First-principles data

## ScGe2BiTe5 (P3m1), -3% biaxial strain in the (0001) plane, other dimensions held
GW (G0W0 from PBEsol) results
calculated minimum direct band gap: 0.744 eV

## InTe2 (P63/mmc)
rVV10 results
V/N: 32.3 Å³ per atom

## C8H9NTe (P-1)
r²SCAN+D3(BJ) results
V/N: 10.8 Å³ per atom

## Nb3As2 (P4/m)
PBEsol+DMFT results
largest persistent d-electron local moment in the paramagnet: 0.215 μB
maximum instantaneous local moment of a d shell: 1.766 μB
quasiparticle mass renormalisation: 1.131